DFT results

Task: estimate the LDA result for Bi<sub>2</sub>SSb<sub>2</sub>Te<sub>5</sub> in P2/m (remark: doubtful: it includes the strain energy of another functional's geometry).
Answer: heat of formation -0.17 eV atom⁻¹

Task: estimate the HSE06 result for a neutral missing iridium atom (VIr) (14-fold site) in In<sub>4</sub>Ir<sub>3</sub>Rh in I4/mmm (32-atom cell).
Answer: near-Fermi-level density of states (DOS, window half-width ≈ 0.4 eV) 0.360 states/eV per atom